Calculated properties

DFT-HSE06 gives extra H atom at an interstitial site near the amorphous HfO$_{2}$/amorphous In$_{3}$GaZn$_{2}$O$_{8}$ interface (z = 3.6 Å into a-In$_{3}$GaZn$_{2}$O$_{8}$ (z = 0 at interface 2), nearest bonded atoms 1 O at q = +1, 1 Ga and 1 In at q = -1) (remark: one site in one model; its depth differs with its charge) a net spin moment (charge state -1) of 0.00 μB, a length of the H atom's shortest bond, to Ga (charge state -1) of 1.644 Å and an intrinsic atomic orbital (IAO) charge of the H atom (charge state -1) of -0.20 e. DFT-HSE06 predicts that a Ge dangling bond (backed by two Ge and one Si) near the interface of SiO2 on relaxed Si0.25Ge0.75(001) (0.5 Å into the Si0.25Ge0.75 from interface 2) (remark: one site in one model) has a net spin moment (charge state 0) of 1 μB, a length of the Ge atom's shortest bond, to Si (charge state 0) of 2.466 Å, an intrinsic atomic orbital (IAO) charge of the Ge atom (charge state 0) of -0.07 e and a largest Hirshfeld spin of one atom, on Ge (charge state 0) of 0.59 μB. DFT-HSE06 gives V_O–N complex near the a-SiO$_{2}$/a-InGaZnO$_{4}$ interface (1.2 Å from interface 2 on the amorphous InGaZnO$_{4}$ side) (remark: one site in one model) a net spin moment (charge state 0) of 1 μB, a length of the N atom's shortest bond, to In (charge state 0) of 2.137 Å, an intrinsic atomic orbital (IAO) charge of the N atom (charge state 0) of -0.65 e and a largest Hirshfeld spin of one atom, on N (charge state 0) of 0.85 μB. DFT-HSE06 gives N-vacancy defect near the interface between Al$_{2}$O$_{3}$ and GaN(0001) (interface 2: N-polar GaN(000$\bar{1}$) against Al$_{2}$O$_{3}$, site 0.9 Å into GaN with 1 Al and 3 Ga neighbours) (remark: one site in one model) a net spin moment (charge state -1) of 0.00 μB and a shortest distance across the vacancy, Ga-Ga (charge state -1) of 2.59 Å. DFT-HSE06 predicts that Mg on Mo's site in free-standing monolayer 2H-MoS2 (remark: may be a broken-symmetry spin state; such sites, shapes and spins missed their lab check) has a net spin moment (charge -2) of 0.0 μB. DFT-HSE06 predicts that substitutional gallium (Ga_Hf) near the interface in an amorphous HfO$_{2}$-on-InGaZn$_{4}$O$_{7}$ stack, both layers amorphous (at a depth of 3.8 Å in amorphous HfO$_{2}$ from interface 1, 7-fold coordinated by O) (remark: one site in one model) has a net spin moment (charge state 0) of 1 μB, a length of the Ga atom's shortest bond, to O (charge state 0) of 1.761 Å, an intrinsic atomic orbital (IAO) charge of the Ga atom (charge state 0) of 1.07 e and a largest Hirshfeld spin of one atom, on O (charge state 0) of 0.65 μB. DFT-HSE06 gives an N vacancy near the interface of SiO2 on GaN(1-100) (0.6 Å into the GaN from interface 2, at a site bonded to 3 Ga + 1 Si) (remark: one site in one model) a net spin moment (charge state -1) of 0.00 μB and a shortest distance across the vacancy, Si-Ga (charge state -1) of 2.52 Å. DFT-HSE06 predicts that Fe on Se's site in free-standing monolayer 2H-WSe2 (remark: such sites, shapes and spins missed their lab check) has a net spin moment (charge +1) of 3 μB, a distance from the Fe atom to its nearest neighbour, W (charge +1) of 2.62 Å, a Bader charge of the Fe atom (charge +1) of 0.41 e, a net spin moment (charge 0) of 4 μB, a distance from the Fe atom to its nearest neighbour, W (charge 0) of 2.60 Å and a Bader charge of the Fe atom (charge 0) of 0.40 e. DFT-HSE06 gives a Si dangling bond (backed by two Ge and one O) with P in place of the Si near the interface of HfO2/SiO2 on Si0.75Ge0.25(001) strained to Si (0.4 Å into Si$_{0.75}$Ge$_{0.25}$ from interface 4, bottom Si$_{0.75}$Ge$_{0.25}$ (001) face / SiO$_{2}$) (remark: one site in one model) a net spin moment (charge state 0) of 0.00 μB, a length of the P atom's shortest bond, to O (charge state 0) of 1.628 Å and an intrinsic atomic orbital (IAO) charge of the P atom (charge state 0) of 0.41 e. DFT-HSE06 predicts that interstitial hydrogen near the interfaces of a HfO$_{2}$/SiO$_{2}$ bilayer dielectric on Si(110) (2.7 Å into the amorphous SiO2 from interface 4, the lower (110) face of Si against SiO2, bonded to 1 O at charge +1, bonded to 1 H at charge -1) (remark: one site in one model; the defect moves or rebonds away from this site) has a net spin moment (charge state 0) of 1 μB, a length of the H atom's shortest bond, to H (charge state 0) of 0.745 Å, an intrinsic atomic orbital (IAO) charge of the H atom (charge state 0) of 0.00 e and a largest Hirshfeld spin of one atom, on Si (charge state 0) of 0.58 μB. DFT-HSE06 predicts that C on S's site in free-standing monolayer WSSe (Janus 2H) (remark: such sites, shapes and spins missed their lab check) has a net spin moment (charge -1) of 1 μB, a distance from the C atom to its nearest neighbour, W (charge -1) of 2.04 Å, a Bader charge of the C atom (charge -1) of -1.10 e, a net spin moment (charge -2) of 0.0 μB, a distance from the C atom to its nearest neighbour, W (charge -2) of 2.01 Å and a Bader charge of the C atom (charge -2) of -1.20 e. DFT-HSE06 predicts that the near-interfacial C_Si defect with H incorporated in SiO$_{2}$-on-Si(001) (3.8 Å from interface 1 on the Si side) (remark: one site in one model) has a net spin moment (charge state +1) of 0.00 μB. DFT-HSE06 predicts that interstitial H near the interface of amorphous Al2O3 on β-Ga2O3(-201) (4.0 Å into the β-Ga2O3 from interface 2, bonded to 1 O at charge +1, bonded to 2 Ga at charge -1) (remark: one site in one model) has a net spin moment (charge state -1) of 0.00 μB, a length of the H atom's shortest bond, to Ga (charge state -1) of 1.679 Å and an intrinsic atomic orbital (IAO) charge of the H atom (charge state -1) of -0.16 e. DFT-HSE06 predicts that single H adatom on a freestanding 1T-SnS$_{2}$ monolayer (remark: such sites, shapes and spins missed their lab check) has a net spin moment (charge +1) of 0.0 μB, a distance from the H atom to its nearest neighbour, S (charge +1) of 1.35 Å, a height of the H atom above the sheet's outer atomic plane (charge +1) of 1.17 Å, a Bader charge of the H atom (charge +1) of 0.07 e, a net spin moment (charge 0) of 1 μB and a distance from the H atom to its nearest neighbour, S (charge 0) of 1.36 Å. DFT-HSE06 predicts that V_O–F complex near the a-Al$_{2}$O$_{3}$/a-InGaZnO$_{4}$ interface (0.7 Å from interface 2 on the amorphous InGaZnO$_{4}$ side) (remark: one site in one model) has a net spin moment (charge state +1) of 0.00 μB, a length of the F atom's shortest bond, to Al (charge state +1) of 1.724 Å and an intrinsic atomic orbital (IAO) charge of the F atom (charge state +1) of -0.51 e. DFT-HSE06 gives Y on Mo's site in free-standing monolayer 2H-MoSe2 (remark: the spin is unsure; may be a broken-symmetry spin state; such sites, shapes and spins missed their lab check) a net spin moment (charge -1) of 0.0 μB.